Calculations on a Ga atom (bonded to 4 O; 2.53 Å from the defect) at an O vacancy (charge +2; the missing O was bonded to 2 Ga and 2 Zn; nearest metals Zn at 1.8 Å, Zn at 2.5 Å, Ga at 2.5 Å, Ga at 2.6 Å and Zn at 3.5 Å) in low-density amorphous structure of InGaZnO4 at 5.24 grams per cubic centimetre with HSE06 on r²SCAN geometries (remark: such values missed their lab check; a learned potential made the glass; includes a lasting rearrangement of the glass) yield a C_Q(⁷¹Ga) of -24.2 MHz.